CSi₃ (space group P2₁/m) was studied in PBEsol, where its frequency of the lowest Γ-point optical mode (negative values denote imaginary frequencies) equals -638.9 cm⁻¹. Within PBE, PbSe (lead(II) selenide) (space group P6₃/mmc) is found to have a frequency of the lowest Γ-point optical mode (negative values denote imaginary frequencies) of 10.58 cm⁻¹. HgZn2SeTe2 (space group I-4m2) was studied in PBEsol+D3(BJ), where its frequency of the lowest Γ-point optical mode (negative values denote imaginary frequencies) equals 16.73 cm⁻¹. Within PET-OMat-S (machine-learned potential), MnFePd3Co3 (space group Amm2) is found to have a frequency of the lowest Γ-point optical mode (negative values denote imaginary frequencies) of 80.99 cm⁻¹. TiSi (titanium monosilicide) (space group Cmmm) was studied in PBEsol, where its frequency of the lowest Γ-point optical mode (negative values denote imaginary frequencies) equals 149.2 cm⁻¹. Within PBEsol, GaIn₅P₅Sb (space group P3m1) is found to have a frequency of the lowest Γ-point optical mode (negative values denote imaginary frequencies) of 25.06 cm⁻¹. Within MACE-MPA-0 (machine-learned potential), Nb₂Ta₃N₅ (space group Cm) is found to have a frequency of the lowest Γ-point optical mode (negative values denote imaginary frequencies) of 128.5 cm⁻¹. Within LDA, GaAlNP (space group P3m1) (+2% biaxial strain in the (0001) plane, other dimensions held) is found to have a frequency of the lowest Γ-point optical mode (negative values denote imaginary frequencies) of 118.7 cm⁻¹.